Calculated properties

Calculations on an O atom (bonded to 3 In and 1 Zn; 3.89 Å from the defect) at interstitial H (charge -1; as H on metal; nearest metals Zn at 1.7 Å, In at 1.8 Å, Zn at 2.8 Å, Ga at 3.1 Å and In at 3.2 Å) in a-In–Ga–Zn–O with cation ratio In:Ga:Zn = 3:1:1 with r2SCAN (remark: such values missed their lab check; a learned potential made the glass; usually not the lowest form at this charge) yield a quadrupole coupling C_Q of ¹⁷O of -2.33 MHz and a field-gradient asymmetry η of 0.18.